r²SCAN run on stack of Al2O3 on Al0.25Ga0.75N(0001), interface 2: Al₂O₃/Al₀.₂₅Ga₀.₇₅N(000-1), N-face Al₀.₂₅Ga₀.₇₅N (remark: one small model of the interface; the same calculation in HSE06 missed its lab check) finished: VBM difference, Al₀.₂₅Ga₀.₇₅N minus amorphous Al₂O₃ = 0.76 eV, ΔE_C = E_C(a-Al₂O₃) − E_C(Al₀.₂₅Ga₀.₇₅N) = 0.72 eV